Calculations on one impact of a neutral 15 eV Ar atom on H-passivated 2×1 Si(100) surface with each dimer atom capped by a single H (incident along the normal, on a line that passes 1.92 Å from Si 1.2 Å below the top and 0.14 Å from Si 2.5 Å below the top, slab at 0 K, at the moment of the greatest force on the projectile) with RPBE on r²SCAN geometries (remark: not checked against measurements; one trajectory, not a mean) yield a potential energy V (zero for the slab at rest with the projectile far away) of 9.65 eV.

Calculations on one impact of a neutral 25 eV Ar atom on β-Si3N4(0001) with F and NH coverages of 6.0 and 6.0 nm⁻² (incident along the normal, on a line that passes 0.15 Å from H 0.7 Å above the top and 0.52 Å from N 0.2 Å below the top, slab at 0 K, at the moment of the greatest force on the projectile) with HSE06 on r²SCAN geometries (remark: not checked against measurements; one trajectory, not a mean) yield a potential energy V (zero for the slab at rest with the projectile far away) of 11.79 eV.

Calculations on one impact of a neutral 25 eV Cl atom on bare TiN(100) (incident along the normal, on a line that passes 1.08 Å from N at the top and 1.12 Å from Ti 0.2 Å below the top, slab at 0 K, at the moment of the greatest force on the projectile) with r²SCAN+rVV10 on r²SCAN geometries (remark: not checked against measurements; one trajectory, not a mean) yield a potential energy V (zero for the slab at rest with the projectile far away) of 10.94 eV.

With r2SCAN meta-GGA, we obtain for one impact of a neutral 25 eV Ar atom on hydroxylated monoclinic HfO2(001), with 7.6 bridging OH per nm², after adding 7.6 HF per nm² (incident along the normal, aimed at a point 0.1 Å from the highest Hf atom, on a line that passes 0.70 Å from F at the top and 1.99 Å from H at the top, slab at 0 K, at the moment of the greatest force on the projectile) (remark: not checked against measurements; one trajectory, not a mean) a potential energy V (zero for the slab at rest with the projectile far away) of 7.50 eV.